| formula | symmetry | case | functional | remark | effective mass of electrons [m₀] |
|---|---|---|---|---|---|
| TaNbO5 | P1 | - | DFT (PBEsol) | doubtful | 2.29 |
| VMgAsO6 | Cm | at 3 GPa | DFT (r2SCAN) | doubtful | 2.86 |
| La2AuCuSe4 | Pma2 | -2.4% biaxial strain in the (001) plane | DFT (PBEsol) | doubtful: the differences between the cells may be largely numerical noise or rounding | 0.43 |
| SnZrS4 | - | 2D sheet | DFT (PBE) | - | 0.38 |
| AlIn3O6 | R3 | +1.6% biaxial strain in the (0001) plane, other dimensions held | DFT (PBEsol) | - | 0.19 |
| AlGaIn2O6 | Cm | -3.6% biaxial strain in the (100) plane | mBJ | - | 0.37 |
| Bi5SbTe9 | - | 2D sheet | DFT (PBEsol) | - | 0.09 |
| MgSbF5 | P2_1/c | -0.8% biaxial strain in the (010) plane | DFT (PBE) | - | 0.93 |
| Al3InSc2N6 | Cm | -4.5% biaxial strain in the (001) plane | DFT (r2SCAN) | - | 0.58 |
| HfSnGe2O8 | Cmm2 | - | DFT (PBEsol) | - | 0.27 |
| GeSb2S2Te2 | R3m | +1% biaxial strain in the (0001) plane | rVV10 | doubtful | 0.81 |
| Ga2GeSiO7 | Cm | - | DFT (r2SCAN) | - | 0.33 |
| Zr3CaSr2O9 | Cmmm | - | DFT (LDA) | - | 0.49 |
| TiHf3O8 | P-43m | - | DFT (PBEsol) | - | 2.07 |
| GaYSc2N4 | Pmmm | - | WC | doubtful | 0.22 |
| SrIn2TiO6 | R32 | on the lattice of SrLa2TiO6 | DFT (PBEsol) | - | 0.44 |
| In2ZnS4 | I-4 | - | DFT (PBEsol) | - | 0.18 |
| ZnMg3O4 | C2/m | -3.6% biaxial strain in the (001) plane, other dimensions held | vdW-DF-C09 | - | 0.33 |
| GePtF6 | R-3m | - | DFT (PBEsol) | - | 1.08 |
| HfSSe | P3m1 | - | DFT (LDA) | - | 0.46 |
| RbZn2BO3F2 | R32 | - | DFT (PBE) | - | 0.55 |
| Cd5MgSe5Te | Cm | - | DFT (PBEsol) | - | 0.07 |
| Zn3HgS4 | P3m1 | +3.38% shear strain between [1-100] and [11-20] | DFT (PBEsol) | - | 0.12 |
| Mg2GeSiO6 | R3 | - | DFT (PBE) | - | 0.39 |
| TaZnYSrO6 | F-43m | - | revPBE | - | 0.82 |
| PtHfS4 | P2/m | +1.6% biaxial strain in the (001) plane, other dimensions held | PBE+D3(BJ) | doubtful: the k-points may have missed a band edge, or a crossing of bands | 0.46 |
| SnGeSeTe | Pmn2_1 | +1.5% uniaxial strain along [100], other dimensions held | rev-vdW-DF2 | doubtful | 0.23 |
| FeLa3O6 | P3m1 | - | DFT (PBE) | doubtful | 6.29 |
| InGaAl2Sb4 | Pmm2 | at 1 GPa | DFT (PBE) | doubtful | 0.03 |
| YCuCl4 | P2/m | - | optB88-vdW | doubtful | 1.33 |
| HfSiC2 | P3m1 | - | DFT (r2SCAN) | - | 0.72 |
| Zn4S3Te | Cm | - | DFT (PBE) | - | 0.14 |